ZrPdAu [Fdd2]
functional: r2SCAN+rVV10
magnetization M: 0.0 μ_B/atom

β-HfNCl
functional: r2SCAN+rVV10
magnetization M: 0.0 μ_B/atom

AgOF [P2$_{1}$/c, no. 14]
functional: r2SCAN+D4
magnetization M: 0.0 μ_B/atom

MoPt2-type Pt$_{2}$V [Immm, no. 71]
functional: PBE
magnetization M: 0.0 μ_B/atom

Ag$_{2}$PdLu [P4/mmm, no. 123]
functional: PBEsol
magnetization M: 0.0 μ_B/atom

Ba2Sc2O5 [Ima2]
functional: r2SCAN
magnetization M: 0.0 μ_B/atom

Na$_{2}$S$_{2}$O$_{3}$ [Cmc2$_{1}$, no. 36]
functional: r2SCAN
magnetization M: 0.0 μ_B/atom

Ru$_{2}$Lu [Fd-3m, no. 227]
functional: r2SCAN
remark: the magnetic order is undecided
magnetization M: 0.1 μ_B/atom

MgAgAs [F-43m]
functional: PBE
magnetization M: 0.0 μ_B/atom

LaTlSe$_{2}$ [R-3m, no. 166]
functional: r2SCAN+rVV10
magnetization M: 0.0 μ_B/atom

TaSbO5 [P-1]
functional: r2SCAN
magnetization M: 0.0 μ_B/atom

Y2CoGa [Fm-3m]
functional: r2SCAN
remark: the magnetic order is undecided
magnetization M: 0.3 μ_B/atom